First-principles data

* monoclinic HfO2, P_Hf center, charge 0, spin 1/2, about C1 symmetry, nucleus: Hf with 7 O at 2.03 to 2.23 Å, 3.44 Å from the atom with the most spin: DD-PBE0 on HSE06 geometries (remark: this charge is never the stable one; the isotropic part lacks core polarization) isotropic ¹⁷⁷Hf hyperfine coupling a 14.0 MHz, axial ¹⁷⁷Hf hyperfine coupling b (A∥ = a + 2b) 1.66 MHz
* ordered Hf0.5Zr0.5O2 [Pc, monoclinic], Ti_Hf center, polar orthorhombic phase, Hf and Zr in alternate (001) planes, charge +1, spin 1/2, about C1 symmetry, nucleus: Hf with 7 O at 2.02 to 2.52 Å, 4.66 Å from the atom with the most spin: DD-PBE0 on HSE06 geometries (remark: hardly checked against measurements for such a metal; a lower, rearranged state exists; the isotropic part lacks core polarization) isotropic ¹⁷⁷Hf hyperfine coupling a -2.55 MHz, axial ¹⁷⁷Hf hyperfine coupling b (A∥ = a + 2b) 1.06 MHz
* HfSiO4 [I4_1/amd, tetragonal], P_Si center, charge 0, spin 1/2, about C2 symmetry, nucleus: Hf with 8 O at 2.11 to 2.27 Å, 3.5 Å from the atom with the most spin, mean of 2 alike: DD-PBE0 on HSE06 geometries (remark: this charge is never the stable one; the isotropic part lacks core polarization) isotropic ¹⁷⁷Hf hyperfine coupling a -6.54 MHz, axial ¹⁷⁷Hf hyperfine coupling b (A∥ = a + 2b) 0.31 MHz